PBE0-D3(BJ) gives the gas-phase reaction Sr(acac)2 → Sr(acac) + acac (acac: acetylacetonato) a Sr-O distance to the leaving ligand in the reactant of 2.374 Å, a total Wiberg-Mayer bond order to the leaving ligand of 0.28, a Bader charge on the leaving ligand in the reactant of -0.86 e and an electronic dissociation energy to unrelaxed fragments of 539 kJ/mol.